Calculated properties

SiZn23Zr6 [No. 225] | r2SCAN meta-GGA | formation energy -0.3 eV/atom
N4Sc3U [No. 65] | r2SCAN meta-GGA | magnetic moment 0.0 μB/atom
monoclinic zinc diarsenide | HSE06 hybrid DFT | theoretical least direct gap 0.92 eV [experiment: band gap = 0.92 eV]
Ba2CdTe3 [Pnma], gap: HSE06, wavelength: 589, thickness: 500 | r²SCAN+rVV10 with independent particles and HSE06's gap, at long wavelengths | long-wave birefringence by independent particles 0.007
TiZn4 [I4/m], no spin | r²SCAN+rVV10 | density 7.10 g/cm³ | cohesive energy 2.36 eV/atom | states at Fermi level 0.701 per eV per atom
Mg3O7Sn2 [No. 36] | r2SCAN meta-GGA | magnetic moment 0.0 μB/atom
Ga16La15O48Y [No. 155] | HSE06 hybrid DFT | theoretical band gap 5.5 eV
Ba2BiInSe5 [No. 36] | HSE06 hybrid DFT | magnetic moment 0.0 μB/atom
MgSn2Y(001) surface [No. 121] | r2SCAN meta-GGA | work function 4.5 eV
Sr8CdMn3Ge8O4S24 [I-4] | HSE06 hybrid DFT | theoretical band gap 3.4 eV
AlGa2Mg [No. 62] | r²SCAN+rVV10 | theoretical band gap 0.0 eV
CuMn2O5(10-1) surface [No. 15], same facet, different termination | r²SCAN+U+rVV10 (remark: may be polar) | surface energy 1.4 J/m2
Fe3Pd8 [C2/m] | r²SCAN+rVV10 | theoretical band gap 0.0 eV
CaO4Sr [No. 5] | r2SCAN meta-GGA | shear modulus 39 GPa | Young's modulus 102 GPa
AsInSeZn [No. 160] | r²SCAN+rVV10 | density 5.44 g/cm³ | energy above competing phases 49 meV/atom | cohesive energy 3.06 eV/atom
La2ICl5 [Cm] | r²SCAN+rVV10 | formation energy -2.5 eV/atom